Calculated properties

hybrid DFT (HSE06) predicts that W in an interstitial position in alpha-Al2O3 (charge +1, spin 1/2, about Ci symmetry, nucleus: Al with 6 O at 1.83 to 1.98 Å, 3.68 Å from the atom with the most spin, mean of 2 alike) (remark: the sign means little, as η is near 1) has a quadrupole coupling eQVzz/h of ²⁷Al of -2.98 MHz and a field-gradient asymmetry η of 0.95.